DFT-r2SCAN gives SnPdEu in Pnma a magnitude of the Pd quadrupole coupling constant of 125 MHz, a highest-frequency Pd NQR line of 37.1 MHz, an electric field gradient V$_{zz}$ at Sn of 9.91 ×10²¹ V/m² and a Sn quadrupolar asymmetry parameter η$_{Q}$ of 0.67.
DFT-r2SCAN gives Zn$_{4}$Cu$_{2}$Ca in I4/mmm a magnitude of the Cu quadrupole coupling constant of 12.4 MHz, a highest-frequency Cu NQR line of 6.19 MHz, an electric field gradient V$_{zz}$ at Zn of 2.34 ×10²¹ V/m², a Zn quadrupolar asymmetry parameter η$_{Q}$ of 0.80, a magnitude of the Zn quadrupole coupling constant of 6.90 MHz and a highest-frequency Zn NQR line of 1.89 MHz.
r2SCAN+rVV10 predicts that Sc$_{2}$CsCl$_{7}$ in P2$_{1}$/m has a magnitude of the Sc quadrupole coupling constant of 13.8 MHz and a highest-frequency Sc NQR line of 2.92 MHz.
r2SCAN+U gives PuCaLiO$_{5}$ in C2/c a magnitude of the Ca quadrupole coupling constant of 6.52 MHz and a highest-frequency Ca NQR line of 1.38 MHz.
DFT-r2SCAN predicts that RuMgB$_{4}$ in Pbam has a magnitude of the Ru quadrupole coupling constant of 13.3 MHz and a highest-frequency Ru NQR line of 3.80 MHz.
DFT-r2SCAN gives Ru$_{2}$SrO$_{8}$ in C2/c a magnitude of the Ru quadrupole coupling constant of 35.8 MHz and a highest-frequency Ru NQR line of 9.96 MHz.
r2SCAN+U predicts that Na2CaCoF6 in P21/c has a magnitude of the Ca quadrupole coupling constant of 1.23 MHz, a highest-frequency Ca NQR line of 0.263 MHz, an electric field gradient V$_{zz}$ at Co of 9.51 ×10²¹ V/m², a Co quadrupolar asymmetry parameter η$_{Q}$ of 0.20, a magnitude of the Co quadrupole coupling constant of 96.6 MHz and a highest-frequency Co NQR line of 20.6 MHz.
r2SCAN+rVV10 gives La$_{8}$As$_{3}$NS$_{3}$ in R$\bar{3}$m a magnitude of the N quadrupole coupling constant of 0.032 MHz, a highest-frequency N NQR line of 0.024 MHz, an electric field gradient V$_{zz}$ at S of -0.90 ×10²¹ V/m², a S quadrupolar asymmetry parameter η$_{Q}$ of 0.31, a magnitude of the S quadrupole coupling constant of 1.51 MHz and a highest-frequency S NQR line of 0.768 MHz.
DFT-r2SCAN predicts that AgK$_{2}$RbO$_{2}$ in Pnnm has a magnitude of the O quadrupole coupling constant of 5.15 MHz and a highest-frequency O NQR line of 1.52 MHz.
DFT-r2SCAN gives colquiriite-type GaCaLiF$_{6}$ a magnitude of the Ca quadrupole coupling constant of 1.01 MHz, a highest-frequency Ca NQR line of 0.216 MHz, an electric field gradient V$_{zz}$ at Ga of 0.57 ×10²¹ V/m², a Ga quadrupolar asymmetry parameter η$_{Q}$ of 0.00, a magnitude of the Ga quadrupole coupling constant of 2.36 MHz and a highest-frequency Ga NQR line of 1.18 MHz.
r2SCAN+rVV10 gives AgMgBaSb$_{2}$ in I$\bar{4}$m2 a magnitude of the Sb quadrupole coupling constant of 283 MHz and a highest-frequency Sb NQR line of 80.9 MHz.
r2SCAN+rVV10 predicts that Hg$_{2}$BaRb$_{2}$Se$_{4}$ in C2/m has a magnitude of the Ba quadrupole coupling constant of 53.2 MHz and a highest-frequency Ba NQR line of 26.7 MHz.
r2SCAN+rVV10 predicts that C17H15NO4S in P-1 has a magnitude of the S quadrupole coupling constant of 14.6 MHz and a highest-frequency S NQR line of 7.36 MHz.
r2SCAN+U gives CoCuO$_{3}$ in R$\bar{3}$ a magnitude of the Co quadrupole coupling constant of 15.2 MHz, a highest-frequency Co NQR line of 3.27 MHz, an electric field gradient V$_{zz}$ at O of -5.85 ×10²¹ V/m², an O quadrupolar asymmetry parameter η$_{Q}$ of 0.40, a magnitude of the O quadrupole coupling constant of 3.62 MHz and a highest-frequency O NQR line of 1.06 MHz.
DFT-r2SCAN gives Cs$_{3}$SrCu$_{2}$S$_{7}$C$_{7}$N$_{7}$ in I$\bar{4}$2m a magnitude of the Cu quadrupole coupling constant of 18.6 MHz and a highest-frequency Cu NQR line of 9.35 MHz.
DFT-r2SCAN gives Al$_{2}$Pd$_{8}$Zr in C2/m a magnitude of the Al quadrupole coupling constant of 4.00 MHz and a highest-frequency Al NQR line of 1.07 MHz.
DFT-r2SCAN predicts that ilmenite-type CuVO3 in R-3 has a magnitude of the V quadrupole coupling constant of 4.75 MHz, a highest-frequency V NQR line of 1.02 MHz, an electric field gradient V$_{zz}$ at O of -2.93 ×10²¹ V/m², an O quadrupolar asymmetry parameter η$_{Q}$ of 0.78, a magnitude of the O quadrupole coupling constant of 1.81 MHz and a highest-frequency O NQR line of 0.497 MHz.
DFT-r2SCAN gives PdMgSc$_{2}$ in P4/mmm a magnitude of the Mg quadrupole coupling constant of 4.48 MHz, a highest-frequency Mg NQR line of 1.34 MHz, an electric field gradient V$_{zz}$ at Pd of 6.12 ×10²¹ V/m², a Pd quadrupolar asymmetry parameter η$_{Q}$ of 0.00, a magnitude of the Pd quadrupole coupling constant of 97.6 MHz and a highest-frequency Pd NQR line of 29.3 MHz.
DFT-r2SCAN predicts that TaMgTeO$_{6}$ in P$\bar{3}$1c has a magnitude of the Ta quadrupole coupling constant of 1545 MHz, a highest-frequency Ta NQR line of 331 MHz, an electric field gradient V$_{zz}$ at Te of 1.17 ×10²¹ V/m², a Te quadrupolar asymmetry parameter η$_{Q}$ of 0.00, an electric field gradient V$_{zz}$ at O of 8.67 ×10²¹ V/m² and an O quadrupolar asymmetry parameter η$_{Q}$ of 0.49.
DFT-r2SCAN predicts that GaAuZr$_{4}$ in P4/mcc has a magnitude of the Ga quadrupole coupling constant of 30.2 MHz and a highest-frequency Ga NQR line of 15.1 MHz.
DFT-r2SCAN predicts that SrCa2LaCo in P4/mmm has a magnitude of the Ca quadrupole coupling constant of 4.15 MHz, a highest-frequency Ca NQR line of 0.888 MHz, an electric field gradient V$_{zz}$ at La of 2.59 ×10²¹ V/m², a La quadrupolar asymmetry parameter η$_{Q}$ of 0.00, a magnitude of the La quadrupole coupling constant of 12.9 MHz and a highest-frequency La NQR line of 2.77 MHz.
r2SCAN+U predicts that Ni$_{2}$CoO$_{5}$B ludwigite has a magnitude of the B quadrupole coupling constant of 2.60 MHz and a highest-frequency B NQR line of 1.30 MHz.
r2SCAN+rVV10 gives Ga$_{2}$CaI$_{8}$ in C2/m a magnitude of the Ga quadrupole coupling constant of 11.5 MHz and a highest-frequency Ga NQR line of 5.77 MHz.
r2SCAN+rVV10 predicts that AlKSiS$_{4}$ in I$\bar{4}$ has a magnitude of the S quadrupole coupling constant of 20.3 MHz and a highest-frequency S NQR line of 10.5 MHz.
r2SCAN+U gives NiSrBaF$_{6}$ in P$\bar{3}$1c a magnitude of the Sr quadrupole coupling constant of 54.6 MHz, a highest-frequency Sr NQR line of 9.10 MHz, an electric field gradient V$_{zz}$ at Ni of 0.034 ×10²¹ V/m², a Ni quadrupolar asymmetry parameter η$_{Q}$ of 0.00, a magnitude of the Ni quadrupole coupling constant of 0.133 MHz and a highest-frequency Ni NQR line of 0.066 MHz.
DFT-r2SCAN gives TaTi$_{2}$ in P6/mmm a magnitude of the Ta quadrupole coupling constant of 300 MHz and a highest-frequency Ta NQR line of 64.3 MHz.
r2SCAN+rVV10 predicts that Hg3Ga2I2 in P2/m has a magnitude of the I quadrupole coupling constant of 462 MHz and a highest-frequency I NQR line of 138 MHz.
DFT-r2SCAN predicts that ScAuSrS$_{3}$ in Pnma has a magnitude of the Sc quadrupole coupling constant of 7.42 MHz and a highest-frequency Sc NQR line of 1.47 MHz.
DFT-r2SCAN predicts that Pt5GaBi in P4/mmm has a magnitude of the Bi quadrupole coupling constant of 100 MHz and a highest-frequency Bi NQR line of 16.7 MHz.
DFT-r2SCAN gives InGd in Pmmm a magnitude of the In quadrupole coupling constant of 280 MHz and a highest-frequency In NQR line of 46.6 MHz.
r2SCAN+U gives MoNpBaO$_{6}$ in C2 a magnitude of the Mo quadrupole coupling constant of 4.86 MHz and a highest-frequency Mo NQR line of 1.46 MHz.
DFT-r2SCAN predicts that GaCu$_{2}$Te$_{2}$S in Cc has a magnitude of the S quadrupole coupling constant of 9.78 MHz and a highest-frequency S NQR line of 4.91 MHz.